Simulation summary

At the r2SCAN linear response, Monte Carlo level, C3CrSc2 in Pbam (transition: Curie) shows a Curie temperature by linear response of 161 K.
According to r2SCAN+rVV10, orthorhombic CaBr2(010) on top of trigonal MgAl2C2(10-11) has a work of separation of 0.258 J/m², a shortest distance across of 2.59 Å and an interface dipole of 0.765 eV.
According to r2SCAN+rVV10 with HSE06 band edges, the trigonal MgI2(0001)/monoclinic ZrS3(001) heterointerface has a valence offset (film less substrate) of -0.0830 eV and a conduction offset (film less substrate) of 2.09 eV.
At the r2SCAN+rVV10 level, α-CaF2(111) on top of cubic K2O(111) shows a work of separation of 0.185 J/m², a shortest distance across of 2.88 Å and an interface dipole of -0.0588 eV.
At the HSE06+SOC level, In0.5625Ga0.4375As/In0.75Al0.125Ga0.125As0.875P0.125 on In0.625Al0.375As(001) shows an electron barrier from the first layer into the second of 0.115 eV, a hole barrier from the first layer into the second of 0.107 eV, a calculated first layer's gap of 0.540 eV and a calculated second layer's gap of 0.762 eV.
At the r2SCAN+rVV10 level, cubic Cs2TeBr6(100) on top of tetragonal BaTiO3(100) shows a work of separation of 0.215 J/m², a shortest distance across of 2.77 Å and an interface dipole of 0.894 eV.
At the r2SCAN+rVV10 with HSE06 band edges level, the hexagonal Si3N4(11-20)/tetragonal GeO2(100) heterointerface shows a valence offset (film less substrate) of 0.168 eV and a conduction offset (film less substrate) of 2.21 eV.
According to r2SCAN+rVV10, cubic ZrO2(110) on top of rhombohedral MnTiO3(01-12) has a work of separation of 2.10 J/m², a shortest distance across of 1.80 Å and an interface dipole of -1.16 eV.
At the dielectric-dependent PBE0 level, the a-Y0.7Ti0.3O1.2N0.3–GaN interface (remark: a learned potential made the glass) shows a calculated insulator gap of 4.29 eV.
According to r2SCAN+rVV10, Ir(111)/Zr-ended SrZrO3(010) (orthorhombic perovskite structure) has a spacing of 2.15 Å.
According to r2SCAN+rVV10 with HSE06 band edges, the tetragonal Cu2HgGeS4(110)/pyrochlore-type La2Zr2O7(110) heterointerface has a valence offset (film less substrate) of 2.22 eV and a conduction offset (film less substrate) of -2.24 eV.
According to r2SCAN+rVV10 with HSE06 band edges, the tetragonal SrMoO4(101)/hexagonal SrAs(10-10) heterointerface has a valence offset (film less substrate) of -4.39 eV and a conduction offset (film less substrate) of 0.224 eV.
At the r2SCAN+rVV10 level, body-centered cubic W(111) on top of β-BaO2H2(10-1) shows a shortest distance across of 1.78 Å and an interface dipole of 2.36 eV.
At the r2SCAN+rVV10 level, PbI2 on PtSeS shows a binding energy of 10.7 meV/Å², a spacing of 3.55 Å and an interface dipole of -0.120 eV.
According to HSE06+SOC, the Ge–Al0.75In0.25P heterointerface on Ge(110) (remark: this method failed a lab check: barrier for electrons) has an electron barrier from the first layer into the second of -0.0467 eV.
At the r2SCAN+rVV10 with HSE06 band edges level, Pnnm In4Se3(010) on Fd-3m ZnAl2O4(100) shows a valence offset (film less substrate) of 3.26 eV and a conduction offset (film less substrate) of -2.16 eV.